Computed values

Calculations on the reaction O-H* + HfCp2Cl2 → O-Hf(C5H5)2Cl* + HCl (HfCp2Cl2 = dichlorobis(cyclopentadienyl)hafnium) at a full inhibitor layer of (dimethylamino)trimethylsilane (bound by SiMe3(NMe2) + H* → SiC3H9* + C2H7N; 2.8 per nm²) on amorphous SiO$_2$ surface with an OH density of 4.1 nm⁻² (slab cell with a surface area of 1.45 nm²) with optB88-vdW//r2SCAN+rVV10 (remark: not checked against measurements; a higher saddle may lie on the way; one patch of a glass that a learned potential made; the slab has a lower form) yield an apparent barrier (transition state vs. separated reactants) of 2.36 eV, a barrier height measured from the adsorbed state of 3.20 eV and an E$_{TS}$(inhibited) − E$_{TS}$(uninhibited), each at its best site of 2.89 eV.
With optB88-vdW//r2SCAN+rVV10, we obtain for the reaction RuCpEt(CO)2 → RuC9H10O2* (in which the surface's Si-N bond parts; RuCpEt(CO)2 = dicarbonyl(cyclopentadienyl)(ethyl)ruthenium) at a full inhibitor layer of acetylacetone (enol) (bound by Hacac + NH2* → C5H7O2* + NH3; 3.4 per nm²) on a-Si$_3$N$_4$ with an areal density of 4.3 per nm² for NH$_2$ and 4.3 per nm² for NH (slab cell with a surface area of 1.16 nm²) (remark: not checked against measurements; from a constrained structure, not a true saddle; its edge-sharing tetrahedra may be unusually reactive; one patch of a glass that a learned potential made; the slab has a lower form) an apparent barrier (transition state vs. separated reactants) of 4.55 eV, a barrier height measured from the adsorbed state of 5.38 eV and an E$_{TS}$(inhibited) − E$_{TS}$(uninhibited), each at its best site of 4.31 eV.
Calculations on the reaction [C4H10O3P]H* + Hf(NEtMe)4 → [C4H10O3P]Hf(NEtMe)3* + HNEtMe (Hf(NEtMe)4 = tetrakis(ethylmethylamido)hafnium) at a full inhibitor layer of butylphosphonic acid (bound by BuPO3H2 → PC4H10O3* + ½ H2; 5.7 per nm²) on clean Ru(0001) surface (slab cell with a surface area of 1.57 nm²) with r2SCAN+rVV10 (remark: not checked against measurements; a lower path may exist; from a constrained structure, not a true saddle; the reference layer relaxed to a lower form) yield an apparent barrier (transition state vs. separated reactants) of 6.23 eV and a barrier height measured from the adsorbed state of 6.90 eV.
With optB88-vdW//r2SCAN+rVV10, we obtain for the reaction [C5H14NSi]* + HfCp2Cl2 → Cl* + [C5H14NSi]Hf(C5H5)2Cl* (HfCp2Cl2 = dichlorobis(cyclopentadienyl)hafnium) at a full inhibitor layer of (dimethylamino)trimethylsilane (bound by SiMe3(NMe2) → SiC5H14N* + ½ H2; 2.0 per nm²) on clean W(110) surface (slab cell with a surface area of 1.48 nm²) (remark: not checked against measurements; the top may be a constrained point on the way into the layer) an apparent barrier (transition state vs. separated reactants) of 0.46 eV and a barrier height measured from the adsorbed state of 1.22 eV.
Calculations on the reaction O-[C5H13O2Si]* + HfCp(NMe2)3 → O-Hf(C5H5)(NMe2)2* + [C5H13O2Si]NMe2* (HfCp(NMe2)3 = (cyclopentadienyl)tris(dimethylamido)hafnium) at a full inhibitor layer of trimethoxy(propyl)silane (bound by Si(nPr)(OMe)3 + H* → SiC5H13O2* + CH4O; 2.5 per nm²), less one molecule per cell, on amorphous HfO$_2$ surface with an OH density of 6.7 nm⁻² (slab cell with a surface area of 1.19 nm²) with r2SCAN+rVV10 (remark: not checked against measurements; a higher saddle may lie on the way; an unconfirmed saddle; one patch of a glass that a learned potential made) yield an apparent barrier (transition state vs. separated reactants) of 1.01 eV and a barrier height measured from the adsorbed state of 2.07 eV.
With rev-vdW-DF2//r2SCAN+rVV10, we obtain for the reaction Mo(C6H6)2 → Mo(C6H6)* + C6H6 at a full inhibitor layer of aniline (bound by aniline + OH* → C6H6N* + H2O; 4.5 per nm²) on amorphous Al$_2$O$_3$ surface with an OH density of 7.2 nm⁻² (slab cell with a surface area of 1.11 nm²) (remark: not checked against measurements; a structure isn't fully relaxed; a surface atom is drawn up, over an unknown barrier; from a constrained structure, not a true saddle; one patch of a glass that a learned potential made; the slab has a lower form) an apparent barrier (transition state vs. separated reactants) of 9.03 eV, a barrier height measured from the adsorbed state of 9.53 eV and an E$_{TS}$(inhibited) − E$_{TS}$(uninhibited), each at its best site of 7.97 eV.